Simulation summary

monoclinic TaHf2S3Te3 in Cm | r2SCAN+D3(BJ) | DOS within ~0.2 eV of E_F: 0.388 states/eV per atom
InRuLa3, (10-10)-oriented film, about 13 Å thick (on the ordered crystal's own axes), with Sc for the outermost La | PBEsol | DOS within ~0.2 eV of E_F: 0.858 states/eV per atom